Simulation summary

Task: estimate the ωB97M-V//r2SCAN+rVV10 result for SiMe3(NHSiMe3) adsorbed on Si(100)-(2×1), with one Cl on each dimer atom (coverage 0.85 per nm², intact) (remark: not checked against measurements).
Answer: adsorption energy, defined as E(adsorbate/surface) − E(surface) − E(free adsorbate) -0.56 eV

Q: What does HSE06-D3//r2SCAN+rVV10 give for MoCl₅/α-cristobalite SiO₂(101), surface groups: 2.4 OSiMe3 nm⁻² + 2.4 OH nm⁻² (coverage 0.61 × 10¹⁴ cm⁻², molecular state) (remark: not checked against measurements; distant slab atoms move, so it may depend on the cell's size; one of several forms of this termination)?
A: The adsorption energy, defined as E(adsorbate/surface) − E(surface) − E(free adsorbate) is -0.91 eV.

Task: estimate the HSE06-D3//r2SCAN+rVV10 result for ethylenediamine adsorbed on hydroxylated α-Al2O3(0001), with 15.3 bridging OH per nm² (coverage 0.73 per nm², intact) (remark: not checked against measurements).
Answer: adsorption energy, defined as E(adsorbate/surface) − E(surface) − E(free adsorbate) -0.89 eV

Task: estimate the rev-vdW-DF2//r2SCAN+rVV10 result for BuSH adsorbed on amorphous HfO2 with 6.7 OH per nm² (coverage 0.84 × 10¹⁴ cm⁻², molecular state) (remark: not checked against measurements; one small patch, and a learned potential made the glass).
Answer: adsorption energy, defined as E(adsorbate/surface) − E(surface) − E(free adsorbate) -0.93 eV